{"formula": "Ba2Y4Se3S3", "sg": "C2/m", "xc": "TM", "remark": "doubtful: it includes the strain energy of another functional's geometry", "formation energy per atom [eV per atom]": -2.06}
{"formula": "CaY2O4", "sg": "Cmcm", "xc": "r²SCAN", "effective mass of electrons [m_0]": 0.80}
{"formula": "La4SeS3O4", "sg": "Cm", "xc": "r²SCAN", "remark": "doubtful: it includes the strain energy of another functional's geometry", "formation energy per atom [eV per atom]": -2.92}
{"formula": "MnAu2Ag", "sg": "I-4m2", "xc": "DFT-LDA", "calculated VBM–CBM gap [eV]": 0.00}
{"formula": "Y3Pd12In", "sg": "P4/mmm", "case": "neutral palladium on the yttrium site (site 1 of 2), pure-element reservoirs, 32-atom supercell", "xc": "GGA-PBEsol", "E_form [eV]": 3.63}
{"formula": "MnCo3Ga4", "sg": "P4/mmm", "xc": "PET-OMat-S (machine-learned potential)", "bulk modulus [GPa]": 148}
{"formula": "PtSnSe", "sg": "Pca2_1", "xc": "mBEEF", "remark": "doubtful: it includes the strain energy of another functional's geometry", "formation energy per atom [eV per atom]": -0.58}
{"formula": "Y3IrAg2", "sg": "P-3m1", "case": "(10-10) slab, 8.6 Å thick", "xc": "GGA-PBEsol", "surface energy γ [J m⁻²]": 1.21}
{"formula": "Ti2W2AlC3", "sg": "P63mc", "xc": "GGA-PBEsol", "density of electronic states g(E) within roughly 0.4 eV on either side of the Fermi level [states/eV per atom]": 0.281}
{"formula": "Mg3NiO4", "sg": "Cmmm", "xc": "r²SCAN", "highest spin moment of any atom [μ_B]": 1.668}
{"formula": "KNaOsCl6", "sg": "P312", "case": "Zn substituting for Na, 1 in 6", "xc": "CAM-B3LYP", "calculated E_LUMO − E_HOMO [eV]": 1.798, "total magnetization of the cell [μ_B]": 11, "highest spin moment of any atom [μ_B]": 1.657}
{"formula": "CoNi4", "sg": "R-3m", "case": "(10-11) slab, 4.2 Å thick", "xc": "r²SCAN", "magnetization M [μB/atom]": 1.03}